formula, symmetry, system, theory, peak p-type ZT at 900 K with the lattice thermal conductivity scaled from 300 K
Ag2CdGeS4, I-42m, temperature: 300, "derived from AMSET without the carriers' screening of phonons (r²SCAN's bands fitted to HSE06's, with spin-orbit coupling), and from the phonons' Boltzmann equation (r²SCAN)", 1.93
SnAs2, Pbam, temperature: 300, "derived from AMSET without the carriers' screening of phonons (r²SCAN's bands fitted to HSE06's, with spin-orbit coupling), and from the phonons' Boltzmann equation (r²SCAN+rVV10)", 1.04
CdSb2O4, P42/mbc, temperature: 300, "derived from AMSET without the carriers' screening of phonons (r²SCAN's bands fitted to HSE06's, with spin-orbit coupling), and from the phonons' Boltzmann equation (r²SCAN)", 0.41
ZrIBr, R3m, temperature: 300, "derived from AMSET without the carriers' screening of phonons (r²SCAN's bands fitted to HSE06's, with spin-orbit coupling), and from the phonons' Boltzmann equation (r²SCAN+rVV10)", 1.04